Within DFT-LDA, Cu4Cd2Si2Te7Se [P1, no. 1] (remark: doubtful: it includes the strain energy of another functional's geometry) is found to have a ΔH_mix relative to Cu2CdSiTe4 (Aem2) and Cu2CdSiSe4 (Aem2) of 7.543 meV atom⁻¹. Within GGA-PBEsol, Cu4Cd2Si2TeSe7 [Cm, no. 8] is found to have a ΔH_mix relative to Cu2CdSiTe4 (Aem2) and Cu2CdSiSe4 (Aem2) of 4.159 meV atom⁻¹.